First-principles data

At the r²SCAN+rVV10 level, the reaction CH3* → CH3(g) (desorption of a radical) at a surface P atom on otherwise hydrogen-covered In0.5Ga0.5P(001)-(2×2) surface (one H on each dimer, a neighbouring P bears H, 1.28 nm² cell) (remark: one random arrangement of the alloy) shows a length of the P-C bond before it breaks of 1.84 Å.